Computed values

MS-B86bl predicts that zinc-blende CuO (-2.4% uniaxial strain along [110]) has a calculated band-gap energy of 0.00 eV. LDA gives monoclinic Si (P21/m) (at 4 GPa) (remark: doubtful: the gap is so narrow that the bands may be crossed or inverted) a calculated band-gap energy of 0.14 eV. In the lab, Si (cubic, Fd-3m) at ambient pressure shows a band gap of 1.12 eV (298 K). evGW0@r2SCAN gives BaSb2O6 (C2/m) a calculated band-gap energy of 4.44 eV. PBEsol predicts that monoclinic Ti2TaCu3 (P2/m) has a calculated band-gap energy of 0.00 eV.